Simulation summary

crystal, symmetry, method, formation energy per atom [eV per atom]
VCd3Ga3, R-3m, HSE06 hybrid DFT, 0.04
BaLa3, R-3m, DFT (PBEsol), 0.08